Computed values

Calculations on IrPt3 (P4/mmm, #123) ([100], [001] shear strain component = +2.4%) with PET-OMat-S (machine-learned potential) yield an energy relative to the unstrained cell of 2.777 meV/atom and a shear stress of 2.415 GPa. With GGA-PBE, we obtain for antifluorite Li2Se (Fm-3m) (+1.5% biaxial strain in the (110) plane) a density of 2.783 g/cm³, a mean distance to the nearest neighbour of 2.606 Å, a shortest distance from Se to its first shell of neighbours of 2.606 Å, a longest distance from Se to its first shell of neighbours of 2.635 Å and a strain normal to the (110) plane of -0.667 %. In experiments on unstrained Li2Se (fluorite, Fm-3m), the density is 2.83 g/cm³ (X-ray). With r2SCAN+D3(BJ)-ATM, we obtain for rock-salt KF (uniaxial ε_[001] = +2%, ε_⊥ = 0) a calculated band gap of 6.9 eV. When unstrained KF (rock-salt, Fm-3m) is measured, the band gap is 11.0 eV (approximate). Calculations on MnRhNiPb (F-43m) with GGA-PBE yield a density of states within about 0.2 eV of the Fermi level of 0.812 states/eV per atom, a mean Fermi velocity of 3.894 10⁵ m/s, a spin polarisation near the Fermi level of -32.44 % and a largest spin moment on one atom of 3.643 μB. Calculations on filled skutterudite LaRu4Sb12 with GGA-PBEsol yield a volume of 23 Å³/atom. With GGA-PBEsol, we obtain for In3GaAl2N6 (P3m1) (+2.4% biaxial strain in the (11-20) plane) (remark: doubtful: the gap is so narrow that the bands may be inverted) a hole mass (harmonic mean over directions) of 0.196 m_e. Calculations on CsCl-type NaBr with GGA-PBEsol yield a static permittivity of 17. Experiment gives NaBr (NaCl structure, Fm-3m) a static permittivity of 6.11 (200 K). Calculations on Cs2PtC2 (P-3m1, #164) with GGA-PBEsol yield a mean electron mass of 0.34 m_e. Calculations on Cs2Cu2TiSe4 (P42/mcm, #132) (-2% (001) biaxial strain) with GGA-PBEsol yield an energy relative to the unstrained cell of 4.694 meV/atom and a mean in-plane stress, positive in tension of -1.358 GPa. Calculations on HfZrS4 (P-3m1, #164) with DFT-LDA yield a hole mass (harmonic mean over directions) of 0.600 m_e. With GGA-PBE, we obtain for Sn2SSe (Pmm2) (-1% biaxial strain in the (001) plane) a longest distance from Sn to its first shell of neighbours of 3.245 Å and a strain normal to the (001) plane of 0.879 %. Calculations on In2GaAlO6 (P-6m2, #187) with GGA-PBE yield a lattice constant a of 3.329 Å, a lattice constant c of 12.12 Å, a density of 6.028 g/cm³, a mean distance to the nearest neighbour of 1.985 Å, a shortest distance from Ga to its first shell of neighbours of 1.922 Å and a longest distance from Ga to its first shell of neighbours of 2.002 Å. With r²SCAN, we obtain for MgAgCoF6 (P-31c, #163) a largest spin moment on one atom of 3.180 μB. With PET-OMAD-S+D3(BJ) (machine-learned potential), we obtain for WMoS4 (P-6m2, #187) (uniaxial ε_[11-20] = +2%, ε_⊥ = 0) an energy relative to the unstrained cell of 5.028 meV/atom and a uniaxial stress, positive in tension of 4.807 GPa. Calculations on SbTe4 (P4/mcc, #124) with SCAN (remark: doubtful) yield a density of states within about 0.2 eV of the Fermi level of 0.357 states/eV per atom. Calculations on WReS2Se2 (P-6m2, #187) with PBE+D3(BJ) yield a volume of 19 Å³/atom.